At the r²SCAN level, interstitial H in amorphous In-Ga-Zn oxide (In:Ga:Zn = 2:1:2) (charge -1, with H bonded to Zn at 1.64 Å, In at 2.05 Å, and 2.51 Å from the nearest O) (remark: a learned potential made the glass; this method's wavenumbers just missed their lab check) shows a highest harmonic vibrational frequency of H of 1518 1/cm and a net Bader charge of H of -0.44 e.
At the PBEsol ΔSCF on r2SCAN+rVV10 geometries level, a C atom (bonded to H and 2 C, and to 3 Mo of the surface; one of 2 alike) of intact adsorbed (benzene)(1,3-cyclohexadiene)ruthenium on clean Mo(110) (coverage 0.89 per nm²) (remark: its lab check passed, but had no case like this; partly dissociated, with a bond stretched by over 18%) shows a C 1s binding energy (referenced to the Fermi level, calibrated to one measured line) of 284.59 eV.